Simulation summary

Li6Cu2In (space group Immm), in the Cu2Au6In lattice by DFT (r2SCAN) -> mean distance to the nearest neighbour 2.723 Å, mean distance from the Li site to its 12 nearest neighbours 2.896 Å
Co3Mn (space group P-6m2), in the Co3Pt lattice by DFT-PBEsol -> mean distance to the nearest neighbour 2.498 Å, mean distance from the Mn site to its 12 nearest neighbours 2.588 Å
LiPtPd2 (space group P4/mmm), in the MgPtPd2 lattice by DFT (r2SCAN) -> mean distance to the nearest neighbour 2.772 Å, mean distance from the Li site to its 12 nearest neighbours 2.779 Å
YNiO2 (space group P4/mmm), in the LaNiO2 lattice by DFT-PBEsol -> mean distance to the nearest neighbour 2.097 Å, mean distance from the Y site to its 8 nearest neighbours 2.566 Å
Ir3Te2 (space group R32) by DFT (r2SCAN) -> mean distance to the nearest neighbour 2.591 Å, lattice constant a 6.611 Å, lattice constant c 7.960 Å, mean distance from the Ir site to its 8 nearest neighbours 2.736 Å
Fe5Co2Pt (space group I-4m2) by DFT-PBEsol -> mean distance to the nearest neighbour 2.441 Å, lattice constant a 3.985 Å, lattice constant c 11.74 Å
AgSnTlS3 (space group Cmcm), +1.6% biaxial (001) strain at constant perpendicular cell length by DFT (r2SCAN) -> mean distance to the nearest neighbour 2.532 Å, shortest distance from Sn to its first shell of neighbours 2.617 Å, longest distance from Sn to its first shell of neighbours 3.078 Å
MnSb4Se7 (space group C2/m), up-up-down spin configuration by DFT-PBEsol -> mean distance to the nearest neighbour 2.689 Å
Ba2TcO4 (space group I4/mmm), in the Sr2TcO4 lattice by DFT (r2SCAN) -> mean distance to the nearest neighbour 2.123 Å, mean distance from the Ba site to its 9 nearest neighbours 2.700 Å
α-SnSe, [100]–[001] shear strain: +4.5% by r²SCAN+rVV10 -> mean distance to the nearest neighbour 2.753 Å, shortest distance from Sn to its first shell of neighbours 2.746 Å, longest distance from Sn to its first shell of neighbours 2.779 Å
Cu2ZnSnS4 (space group I-42m), +2.25% uniaxial strain along [110], other dimensions held by hybrid DFT (HSE06) -> mean distance to the nearest neighbour 2.355 Å, shortest distance from S to its first shell of neighbours 2.340 Å, longest distance from S to its first shell of neighbours 2.432 Å
ZrRuSi (space group Pnma), in the TiRuSi lattice by DFT (r2SCAN) -> mean distance to the nearest neighbour 2.478 Å, mean distance from the Zr site to its 16 nearest neighbours 2.959 Å
1T-NbTe2, -2.4% axial strain along [11-20] at fixed cross-section by r²SCAN+D3(BJ) -> mean distance to the nearest neighbour 2.783 Å, shortest distance from Nb to its first shell of neighbours 2.783 Å, longest distance from Nb to its first shell of neighbours 2.797 Å
MoNbSeTe3 (space group P3m1), in the MoVSeTe3 lattice by rVV10 -> mean distance to the nearest neighbour 2.723 Å, mean distance from the Nb site to its 6 nearest neighbours 2.728 Å
CaCu6Ga2 (space group P4/mmm), in the CaCu6Si2 lattice by DFT (r2SCAN) -> mean distance to the nearest neighbour 2.480 Å, mean distance from the Ga site to its 6 nearest neighbours 2.439 Å
MgSc2S4 (space group R-3m), in the MgAl2S4 lattice by HSE06+D3 -> mean distance to the nearest neighbour 2.367 Å, mean distance from the Sc site to its 4 nearest neighbours 2.381 Å
CaCu4In (space group F-43m), +3% biaxial (110) strain at constant perpendicular cell length by DFT (r2SCAN) (remark: doubtful: the cell may not be fully relaxed) -> mean distance to the nearest neighbour 2.699 Å, shortest distance from In to its first shell of neighbours 2.983 Å, longest distance from In to its first shell of neighbours 3.189 Å
MnTe2 (space group Cmce), +1.6% biaxial (001) strain at constant perpendicular cell length by rev-vdW-DF2 -> mean distance to the nearest neighbour 2.670 Å, shortest distance from Mn to its first shell of neighbours 2.670 Å, longest distance from Mn to its first shell of neighbours 2.683 Å
Pd6CoAl2 (space group Fmmm), +2% biaxial strain in the (001) plane, other dimensions held by DFT-PBEsol -> mean distance to the nearest neighbour 2.565 Å, shortest distance from Al to its first shell of neighbours 2.532 Å, longest distance from Al to its first shell of neighbours 3.012 Å
Ag2Sc2Te3Se (space group Pc), in the Ag2In2Te3Se lattice by hybrid DFT (HSE06) -> mean distance to the nearest neighbour 2.691 Å, mean distance from the Sc site to its 4 nearest neighbours 2.739 Å
Bi2RuScO6 (space group P4/mmm), in the Bi2RuFeO6 lattice by DFT (r2SCAN) -> mean distance to the nearest neighbour 2.105 Å, mean distance from the Sc site to its 6 nearest neighbours 1.995 Å
SrReF6 (space group R-3m), on the lattice of BaReF6 by hybrid DFT (HSE06) -> mean distance to the nearest neighbour 2.070 Å, mean distance from the Sr site to its 12 nearest neighbours 2.871 Å
Zn3CuS4 (space group P-43m), +3% axial strain along [111] at fixed cross-section by DFT (r2SCAN) -> mean distance to the nearest neighbour 2.314 Å, shortest distance from S to its first shell of neighbours 2.298 Å, longest distance from S to its first shell of neighbours 2.359 Å
VTl2F4 (space group I4/mmm), -3% biaxial strain in the (110) plane, other dimensions held by DFT (r2SCAN) -> mean distance to the nearest neighbour 2.217 Å, shortest distance from V to its first shell of neighbours 2.038 Å, longest distance from V to its first shell of neighbours 2.051 Å